Calculated properties

Formula  System  Method  Remark  Initial-state chemical shift of the O 1s binding energy from its mean in the defect-free film [eV]  O 1s BE shift (initial state only, same atom, defective minus pristine) [eV]
amorphous In-Ga-Zn-O (In:Ga:Zn = 1:1:2)  O atom (bonded to 2 In and 1 Zn; 3.26 Å from the defect) at interstitial H (charge -1; as a hydroxyl; nearest metals In at 2.5 Å, In at 2.6 Å, Zn at 2.6 Å, Zn at 2.8 Å and In at 2.9 Å)  r2SCAN meta-GGA  not checked against measurements; a learned potential made the glass; metals trap two of the electrons, and in HSE06 such forms are almost never as stable as charge +1; without the cell's charged background, about 0.2 eV higher per unit of positive charge; with the core hole its sign may differ  -0.63  -0.23
amorphous form of Ga2O3  O atom (bonded to 3 Ga; 2.83 Å from the defect) at an O vacancy holding one H (charge -1; as H on metal; the missing O was bonded to 3 Ga; nearest metals Ga at 1.3 Å, Ga at 1.6 Å, Ga at 2.6 Å, Ga at 3.5 Å and Ga at 3.5 Å)  r2SCAN meta-GGA  not checked against measurements; a learned potential made the glass; metals trap two of the electrons, and in HSE06 such forms are almost never as stable as charge +1; without the cell's charged background, about 0.2 eV higher per unit of positive charge; with the core hole its sign may differ  -0.85  -0.41
amorphous form of InGaZnO4  O atom (bonded to 3 In and 1 Zn; 3.31 Å from the defect) at an O vacancy (charge +2; the missing O was bonded to 2 In and 1 Zn; nearest metals In at 1.9 Å, In at 2.3 Å, Zn at 2.4 Å, Ga at 3.4 Å and Ga at 3.5 Å)  r2SCAN meta-GGA  not checked against measurements; a learned potential made the glass; includes a lasting rearrangement of the glass; without the cell's charged background, about 0.2 eV higher per unit of positive charge; with the core hole its sign may differ  0.48  0.07
indium zinc oxide (amorphous, 1 In per 3 Zn)  O atom (bonded to 1 In and 3 Zn; 2.66 Å from the defect) at an O vacancy holding one H (charge +1; as H on metal; the missing O was bonded to 1 In and 3 Zn; nearest metals Zn at 1.7 Å, In at 2.1 Å, Zn at 2.2 Å, Zn at 2.5 Å and Zn at 3.1 Å)  r2SCAN meta-GGA  not checked against measurements; a learned potential made the glass; without the cell's charged background, about 0.2 eV higher per unit of positive charge; with the core hole its sign may differ  0.43  0.29